First-principles data

Formula  Symmetry  System  Theory  Remark  Result  experiment
rhombohedral AlGaO2Zr12  R-3  biaxial ε∥ = +1%, (0001) plane  r2SCAN meta-GGA  -  strain perpendicular to the (0001) plane -0.696 %  -
L12 Ni3Si  -  +2% biaxial strain in (110), no Poisson relaxation  DFT-LDA  -  electronic density of states near the Fermi level (within about 0.2 eV) 0.555 states/eV per atom; average Fermi velocity 1.477 10⁵ m/s; strain energy per atom 14.35 meV/atom; average in-plane stress (σxx + σyy)/2 (tensile > 0) 10.82 GPa  -
Pt3NiS8  R-3m  +0.8% biaxial strain in the (10-10) plane  HSE06+D3  -  theoretical Eg 0.88 eV  -
tetragonal In5LaSr4  P4/mmm  -  DFT (PBEsol)  -  compression modulus 35 GPa  -
trigonal O6SrTa2  P-31m  -  HSE06+BSE  -  Eb (lowest direct exciton) 1.121 eV; energy of the first bright exciton 4.958 eV; refractive index at 589 nm including excitonic effects 2.093  -
tetragonal AlGaN4Sc2  I-4  +1.5% uniaxial deformation along [110]  DFT (PBEsol)  -  mean atomic volume 12.5 A^3/atom  -
rhombohedral Ga2Se6Zn3  R3  -  PET-MAD-S 1.6 (machine-learned potential)  -  compression modulus 44 GPa  -
CrIrPd6  P4/mmm  -  MS-B86bl  doubtful  electronic density of states near the Fermi level (within about 0.2 eV) 1.295 states/eV per atom; spin polarization ratio near the Fermi energy 18.06 %; max. atomic spin moment ms 3.263 μ_B  -
V2O5  C2/c  on the lattice of Ta2O5  r2SCAN meta-GGA  -  average nearest-neighbor distance 1.696 Å; average distance from the V site to its 6 nearest neighbors 2.007 Å  -
orthorhombic AlIrO4  Cmmm  -  r2SCAN meta-GGA  -  ρ_calc 7.976 g/cc; average nearest-neighbor distance 1.910 Å  -
GeS4Sn  -  2D sheet, lattice parameters set to SnGeSe4 values  vdW-DF-cx  -  ionization potential 6.92 eV  -
V6RuCo  Pm-3  -1% uniaxial strain along [001]  PET-OMat-S (machine-learned potential)  -  mean atomic volume 13.0 A^3/atom  -
cubic HfIrMnRh  F-43m  -  WC  -  electronic density of states near the Fermi level (within about 0.2 eV) 0.351 states/eV per atom; average Fermi velocity 3.842 10⁵ m/s; spin polarization ratio near the Fermi energy -39.06 %; max. atomic spin moment ms 3.878 μ_B  -
6H-ZnS  P63mc  +2% biaxial strain in the (10-10) plane  PBEsol0  -  theoretical Eg 3.62 eV  unstrained ZnS (6H, P63mc): band gap = 3.84 eV
rhombohedral CCdN2  R-3m  shear strain of +3.6% between the [11-20] and [0001] directions  MACE-MPA-0 (machine-learned potential)  -  strain energy per atom 0.950 meV/atom; τ 0.612 GPa  -
hexagonal Br2CsI  P6_3/mmc  -  DFT (PBEsol)  -  mean atomic volume 59.1 A^3/atom  -
monoclinic Ca2ClN2  C2/c  -  PET-MAD-S 1.6 (machine-learned potential)  -  E_form -1.40 eV atom⁻¹  -
orthorhombic CdHgSeTe  Pmn2_1  -  r2SCAN meta-GGA  -  E_form -0.44 eV atom⁻¹  -
monoclinic O4WZn  P2/c  +1% uniaxial deformation along [001]  r2SCAN meta-GGA  -  strain energy per atom 0.651 meV/atom; uniaxial stress σ (positive in tension) 2.095 GPa  -
orthorhombic Bi2CoHf4Zr2  Amm2  -  MACE-MPA-0 (machine-learned potential)  -  E_form -0.33 eV atom⁻¹  -
trigonal AlH6KRu  P312  -  HSE06 hybrid DFT  -  CBM effective mass 0.87 m_e  -
hexagonal CoCu15  P-6m2  -  DFT-LDA  -  electronic density of states near the Fermi level (within about 0.4 eV) 0.573 states/eV per atom; max. atomic spin moment ms 0.001 μ_B; spin polarization ratio near the Fermi energy -24.47 %  -
orthorhombic SSe3V2  Pmn2_1  +3% biaxial strain in (001), no Poisson relaxation  r²SCAN+rVV10  -  total magnetic moment per atom 0.35 Bohr magnetons per atom  -
SnSbSe2  P21/m  -1.5% biaxial strain in the (001) plane  TPSS  -  electronic density of states near the Fermi level (within about 0.2 eV) 0.185 states/eV per atom  -